compound	space group	case	functional	remark	result
cyclo[CH(O)CHCHCHCHCH]_ad + O_ad → cyclo[CCHCH(O)CHCHCH]_ad + OH_ad on the (211) surface of Ir	-	-	harmonic transition-state theory on r2SCAN+rVV10//rev-vdW-DF2	the same calculation in rev-vdW-DF2 missed its lab check on barriers	log10 of the forward rate constant in s⁻¹ at 200 °C, per site at unit coverages -2.3; log10 of the forward rate constant in s⁻¹ at 300 °C, per site at unit coverages 0.3; log10 of the forward rate constant in s⁻¹ at 400 °C, per site at unit coverages 2.2; log10 of the reverse rate constant in s⁻¹ at 300 °C, per site at unit coverages 4.7
wurtzite gallium nitride	P63mc	Cu atom occupying a Ga lattice site, charge -1, 1 unpaired electron, no free-carrier scattering, 1e20 defects/cm³	r2SCAN + T-matrix and Boltzmann transport	this method missed its lab check on dopants that give free carriers; leaves out scattering by the defect's spin or reorientation	mean rate of pure mass-difference scattering of phonons by defects at 1 THz 0.00036 ns⁻¹; mean rate of pure mass-difference scattering of phonons by defects at 1.5 THz 0.0019 ns⁻¹; mean rate of pure mass-difference scattering of phonons by defects at 2 THz 0.0062 ns⁻¹; mean rate of pure mass-difference scattering of phonons by defects at 3 THz 0.038 ns⁻¹; mean rate of pure mass-difference scattering of phonons by defects at 4 THz 0.21 ns⁻¹; mean rate of pure mass-difference scattering of phonons by defects at 6 THz 1.2 ns⁻¹
amorphous SiO2 with 2.1 OSiMe3 and 2.1 OH per nm²	-	surface Si atom (bonded to O and 2 C, and to F of the adsorbate; 1.3 Å below the adsorbate-free surface's top heavy atom) beside reacted MoF6 (split into CH3F5Mo (with CH3 from the slab, with no bond to the surface) and F (on Si)), coverage 0.69 per nm²	r2SCAN+rVV10	one small patch, and a learned potential made the glass; the surface is metastable, as it has a lower form; other products may be lower	silicon–oxygen bond length 1.62 Å; silicon–carbon bond length 1.84 Å; Si(surface)-F(adsorbate) bond distance 1.63 Å
rock salt GaN with Zn on 8.33% of the cation sites and Ta on 4.17% of the cation sites	-	stress-free, one quasi-random Ga42Zn4Ta2N48 cell	HSE06 on r2SCAN+rVV10 geometries	the same calculation in r2SCAN+rVV10 missed its lab check	E − E_wz 847.3 meV per formula unit
gas-phase dissociative ionization e⁻ + GaHMe2 → GaHMe + CH3⁺ + 2 e⁻	-	-	CCSD(T)//ωB97X-D3(BJ)	not checked against measurements	thermodynamic threshold (T = 0 K) 13.06 eV
polar Pca2₁ phase of ZrO2 with 6.25 cat.% Gd and compensating vacancies on 1.56% of O sites	-	(111) film at 0% biaxial strain, one quasi-random Zr30Gd2O63 cell, uniform polarization reversal with the polar and spacer layers swapping roles	HSE06 on r2SCAN+rVV10 geometries	4f levels left out	theoretical bandgap (at the transition state) 5.42 eV
Ru (0001), bare	-	methoxo(methyl)bis(methylcyclopentadienyl)hafnium adsorbed on a full inhibitor layer of aniline (bound by aniline → C6H6N* + ½ H2; 1.9 per nm²), 1.57 nm² cell	transition-state theory on r2SCAN+rVV10	not checked against measurements; with estimated vibrations	activation energy for molecular desorption from the Arrhenius equation at 250 °C 1.00 eV; log10 of the desorption prefactor of the molecularly adsorbed species in s⁻¹ at 250 °C 18.8; log10 of the rate constant for non-dissociative desorption in s⁻¹ at 150 °C 6.8; log10 of the rate constant for non-dissociative desorption in s⁻¹ at 250 °C 9.1; log10 of the rate constant for non-dissociative desorption in s⁻¹ at 350 °C 10.7
gaseous MoMe3	-	name: trimethylmolybdenum	ωB97M-V//ωB97X-D3(BJ)	a ground state's spin is unsure	Mo 4d AO contribution to the excess-electron MO (optimized anion) 59 %; C 2p AO contribution to the excess-electron MO (optimized anion) 21 %; Mo 5s AO contribution to the excess-electron MO (optimized anion) 10 %; H 1s AO contribution to the excess-electron MO (optimized anion) 5 %; RMS radius of the excess-electron orbital in the relaxed anion 1.8 Å
tetragonal (P42/nmc) phase of Hf0.5Zr0.5O2 doped with Tb on 12.5% of cation sites, with 3.12% of the O sites vacant for charge compensation	-	stress-free, one quasi-random Hf14Zr14Tb4O62 cell	HSE06	the same calculation in r2SCAN+rVV10 missed its lab check; the tetragonal cell is distorted, and is tetragonal only on average; nearer to cubic than to tetragonal	mean static dielectric constant at fixed strain 30.2; lowest principal clamped static permittivity ε^S 25.5; intermediate principal static dielectric constant (strain-clamped) 30.7; largest principal low-frequency dielectric constant, clamped (fixed strain) 34.4
the gas-phase dissociative electron attachment e⁻ + InH3(AsH3) → InH2(AsH3)⁻ + H	-	-	PBE0-D3(BJ)//ωB97X-D3(BJ)	not checked against measurements	thermodynamic threshold (T = 0 K) 1.68 eV
bulk solid AlF3	R-3c	etch reaction AlF3(s) + 2 CH3CN(g) → AlF3(CH3CN)2(g)	r2SCAN+rVV10	-	energy of the overall reaction per atom removed 1.47 eV
In-Ga-O in the amorphous phase (In:Ga at. ratio 1:1)	-	O atom (bonded to 3 In and 1 Ga; 3.14 Å from the defect) at an O vacancy (charge +2; the missing O was bonded to 2 In and 1 Ga; nearest metals In at 2.2 Å, In at 2.2 Å, Ga at 2.3 Å, Ga at 3.5 Å and Ga at 3.5 Å)	HSE06 on r2SCAN geometries	such values missed their lab check; a learned potential made the glass	¹⁷O quadrupolar coupling constant C_Q 3.27 MHz